Computed values

uncovered (0001) face of ruthenium, band of the symmetric C-H stretch of CH3 bonded to O (one mode per cell) at the reacting site before the step OMe* → O* + CH3* (earlier: OMe is adsorbed alone), 1.0 nm² cell by rev-vdW-DF2 (remark: such values missed their lab check in r2SCAN+rVV10) => harmonic wavenumber 2923 cm-1
α-cristobalite SiO2(101) with 4.9 single silanols per nm², band of the Ru-N stretch of NH2 bonded to N and Ru (mixed with the skeletal bend at NH bonded to N and Ru; one mode per cell) at the reacting site after the step O-Ru(EtCp)* + N2H4 → O-Ru(NHNH2)* + EtCpH (earlier: Ru(EtCp)(dmpd) binds at O-H and loses dmpd as Hdmpd; dmpd = 2,4-dimethylpentadienyl), 1.6 nm² cell by r²SCAN+rVV10 (remark: not checked against measurements; the product may have lower forms; less sure, as it couples to atoms that were held) => infrared intensity (per cell, field normal to the surface) 4.1 km/mol
an O vacancy with added H near the interface of amorphous HfO2 on amorphous InGaZnO4, 0.8 Å into the amorphous InGaZnO4 from interface 1 by DFT-HSE06 (remark: one site in one model; a metastable level; the glass itself may hold the carrier; the passivant doesn't stay bonded at the defect; includes a wider rearrangement of the stack; this method missed its lab check) => transition level above valence band of amorphous InGaZnO4 (+2/+1) 1.66 eV
GeSe glass, reaction Ge-Ge + H2O → Ge-OH + H-Ge of one molecule with one Ge-Ge bond, at one 2.65 Å bond picked for a low transition state, with the attacked Ge bonded to 2 Se and 2 Ge, and the leaving Ge to 2 Se and 2 Ge at angles of 99°, 108° and 140° to the bond by r²SCAN+rVV10 (remark: not checked against measurements; a learned potential made the glass) => energy of the molecule beside the bond before it reacts (relative to the free gas and the empty glass) 0.04 eV